Br2Xe [I4/mmm, no. 139] by rVV10 -> ΔH_f -0.16 eV/atom
MgLa4Al [P4/mmm] by DFT-r2SCAN -> ΔH_f -0.15 eV/atom
SnPbSi2Te6 [P312] by r²SCAN+rVV10+SOC -> ΔH_f -0.19 eV/atom
FeGe3Ir4 [P4/mmm, no. 123] by PET-OMat-S (machine-learned potential) -> ΔH_f 0.01 eV/atom
P4Pd2Sr [I4/mmm, no. 139] by rSCAN (remark: doubtful: it includes the strain energy of another functional's geometry) -> ΔH_f -0.70 eV/atom
SSe2TeZr2 [P3m1, no. 156] by r²SCAN+rVV10 -> ΔH_f -1.51 eV/atom
AsCa2LiNaP [Pm, no. 6] by DFT-PBEsol -> ΔH_f -0.89 eV/atom
Ni6InSn [P-6m2] by DFT-HSE06 -> ΔH_f -0.10 eV/atom
Cl6HfRb2 [P-3m1, no. 164] by LAK (remark: doubtful: it includes the strain energy of another functional's geometry) -> ΔH_f -2.37 eV/atom
HgLaS2 [Pmma, no. 51] by DFT-PBEsol -> ΔH_f -1.11 eV/atom
Br2Cl2PbSr [P-4m2, no. 115] by DFT-r2SCAN -> ΔH_f -1.97 eV/atom
Hg4STe4Zn [Imm2, no. 44] by DFT-r2SCAN -> ΔH_f -0.27 eV/atom
Co3GeIrSi3 [R3, no. 146] by DFT-HSE06 -> ΔH_f -0.33 eV/atom
Br4I2InRb2Sc [P-1, no. 2] by r²SCAN+D3(BJ)-ATM+SOC -> ΔH_f -1.80 eV/atom
Al2AsIn3P4 [Imm2, no. 44] by AM05 (remark: doubtful: it includes the strain energy of another functional's geometry) -> ΔH_f -0.31 eV/atom
Hf2P6Sc3Zr [C2/m, no. 12] by MACE-MPA-0 (machine-learned potential) -> ΔH_f -1.43 eV/atom
GeO4Zr [Cmmm, no. 65] by DFT-PBEsol -> ΔH_f -2.56 eV/atom
AlGa2In3N6 [Pmm2, no. 25] by DFT-PBEsol -> ΔH_f -0.38 eV/atom
MnO6Sr2Zr [Fm-3m, no. 225] by MS-B86bl (remark: not the ground state) -> ΔH_f -2.76 eV/atom
B2MgO6Si [R-3, no. 148] by DFT-PBEsol -> ΔH_f -2.68 eV/atom
Cd2GaNaO4 [I-42m, no. 121] by r²SCAN+rVV10 (remark: doubtful: it relaxed to a cell whose proportions differ from the given one's by over 8%) -> ΔH_f -1.63 eV/atom
MoNbTe4 [P-6m2, no. 187] by DFT-r2SCAN (remark: doubtful: it includes the strain energy of another functional's geometry) -> ΔH_f -0.41 eV/atom
Ti2NbW3N6 [R3] by r²SCAN+SOC -> ΔH_f -0.92 eV/atom
AlBr5Cs2 [P4/mmm, no. 123] by SCAN -> ΔH_f -1.79 eV/atom